First-principles data

Task: estimate the DFT (PBEsol) result for rock-salt SrO (Fm-3m).
Answer: Poisson's ratio (Voigt–Reuss–Hill average) 0.238, longitudinal wave velocity of the polycrystalline aggregate 5.834 km/s, transverse wave speed c_T in a polycrystalline solid 3.420 km/s and Debye temperature from elastic wave velocities 439.7 K
In the lab, it shows a Poisson's ratio of 0.21, a longitudinal speed of sound of 5.817 km/s (rock salt, single crystal, 298 K, Hill average from single-crystal constants, ultrasonic pulse), a transverse speed of sound of 3.423 km/s (rock salt, single crystal, 298 K, Hill average from single-crystal constants, ultrasonic pulse) and a Debye temperature of 438.1 K (rock salt, 298 K, from elastic constants, Hill average of single-crystal elastic constants, ultrasonic pulse).

Task: estimate the DFT (PBE) result for NbTiSi2 (Immm).
Answer: D(E) averaged from about 0.2 eV below to about 0.2 eV above E_F 0.484 states/eV per atom and ⟨v_F⟩ 5.264 10⁵ m/s

Q: What does DFT (PBE) give for BaPbTi2O6 (Pmm2)?
A: The atomic volume is 14.0 Å^3/atom.

Task: estimate the DFT-LDA result for PbTiO3 (R3m) (remark: without LO-TO splitting).
Answer: top zone-centre optical mode 576 cm^-1
When PbTiO3 (tetragonal, P4mm) is measured, the highest zone-centre phonon is 794 cm⁻¹ (single crystal, A1(LO3) mode, Raman).